Simulation summary

With r²SCAN, we obtain for Nb4PdIn (Cmmm) an a-axis lattice constant of 3.467 Å, a cell length b of 14.05 Å, a unit-cell parameter c of 4.397 Å, a theoretical density of 9.192 g/cc, a ⟨dNN⟩ of 2.800 Å and a mean bond length at the Nb site for 14-fold coordination of 3.040 Å. With r²SCAN, we obtain for CsRbCaMgSb2 (Pm) (2 + 2 superlattice) a theoretical density of 3.745 g/cc, a ⟨dNN⟩ of 3.340 Å, an a-axis lattice constant of 8.776 Å, a cell length b of 5.156 Å, a unit-cell parameter c of 10.31 Å and a β (conventional cell) of 90.14 °. Calculations on W2TiTa (Pmmm) (superlattice with 3/3 periodicity) with EAM (force field) yield a GH of 101.2 GPa, an E_VRH of 265.4 GPa, a Poisson's ratio (Voigt–Reuss–Hill average) of 0.311, a longitudinal sound speed in the polycrystalline material of 4.988 km s⁻¹, a shear sound speed (polycrystalline) of 2.612 km s⁻¹ and a Debye temperature (elastic) of 340.4 K. With PBEsol, we obtain for SnAlPd2 (P2_1/c) (superlattice with 2/2 periodicity) an average DOS within approximately ±0.4 eV of the Fermi level of 0.282 states/eV per atom, a GH of 50.69 GPa, an E_VRH of 134.7 GPa, a Poisson's ratio (Voigt–Reuss–Hill average) of 0.329, a longitudinal sound speed in the polycrystalline material of 4.771 km s⁻¹ and a shear sound speed (polycrystalline) of 2.410 km s⁻¹. Calculations on MoVB3 (C2/m) (superlattice with 2/2 periodicity) with HSE06 yield a formation energy of -0.66 eV per atom. Calculations on CuBSeS (P-4) (superlattice with 2/2 periodicity) with rSCAN yield a formation energy of -0.31 eV per atom. Calculations on CoRh2W (Ama2) with optPBE-vdW yield a net magnetization of 0.18 μB/atom. Calculations on AlCoRhMn (F-43m) with r²SCAN yield an average DOS within approximately ±0.4 eV of the Fermi level of 0.656 states/eV per atom, a near-EF spin polarization of 13.29 %, a GH of 103.2 GPa, an E_VRH of 258.0 GPa, an elastic stiffness constant C11 of 265.9 GPa and an elastic stiffness constant C12 of 124.6 GPa. Calculations on Ga2Au6CaBa (P4mm) (superlattice with 1/1 periodicity) with PBEsol yield a formation energy of -0.51 eV per atom. Calculations on LiMgYAg (Pmm2) (4 + 4 superlattice) with r2SCAN-L (remark: doubtful: it includes the strain energy of another functional's geometry) yield a formation energy of -0.10 eV per atom. Calculations on PtCuCr6 (Pm-3) (superlattice with 1/1 periodicity) with OFR2 (remark: doubtful: it includes the strain energy of another functional's geometry) yield a formation energy of 0.14 eV per atom. With HSE06@PBE, we obtain for a nanosheet of Ag2BrI a calculated minimum direct band gap of 2.695 eV. Calculations on VZn2Se2S2 (P-4) (superlattice with 2/2 periodicity) with optPBE-vdW (remark: doubtful: it includes the strain energy of another functional's geometry) yield a formation energy of -0.68 eV per atom. Calculations on PdNiCo2Hf4 (Pmm2) (superlattice with 1/1 periodicity) with LAK (remark: doubtful: it includes the strain energy of another functional's geometry) yield a formation energy of -0.26 eV per atom. Calculations on BiInCdSe (R3m) with PET-OMat-S (machine-learned potential) yield a bulk modulus B0 of 34 GPa. With Stillinger-Weber (force field), we obtain for Cd5ZnSeSTe4 (P3m1) (superlattice with 1/1 periodicity) a bulk modulus B0 of 49 GPa. With vdW-DF-cx, we obtain for Ni3Ir2 (I4/mmm) (remark: doubtful: it includes the strain energy of another functional's geometry) a formation energy of 0.05 eV per atom. Calculations on Bi2Cd2SrBaH2 (P2_1/m) (superlattice with 2/2 periodicity) with PBEsol yield a cell volume per atom of 24.1 Å³ per atom. With LDA, we obtain for a nanosheet of HfSSe a formation energy of -1.47 eV per atom. Calculations on NiAs-type IrSn (P63/mmc) with r²SCAN yield a formation energy of -0.27 eV per atom. Calculations on ZnMgC (P4/nmm) (superlattice with 1/1 periodicity) with r²SCAN yield a cell volume per atom of 12.2 Å³ per atom. Calculations on Sn2Mg2SbPAs2 (P1) (superlattice with 1/1 periodicity) with HSE06 yield a theoretical density of 4.301 g/cc, a ⟨dNN⟩ of 2.596 Å, an a-axis lattice constant of 6.103 Å, a cell length b of 6.196 Å, a unit-cell parameter c of 7.381 Å and a mean bond length at the P site for 4-fold coordination of 2.553 Å. Calculations on KGdSeS (P2/m) with PBEsol yield a net magnetization of 1.75 μB/atom. Calculations on NbSe2H (R3m) with r2SCAN+D3(BJ) yield an average electron effective mass of 0.60 m_e.